## ZrSiC2 (space group P63mc), (10-10) surface, 14.2 Å film
PET-OMat-S (machine-learned potential) results
surface energy: 0.61 J/m2

## quartz-type GeO$_2$, (0001) surface plane, 11.2 Å slab
DFT-LDA results
surface energy: 1.13 J/m2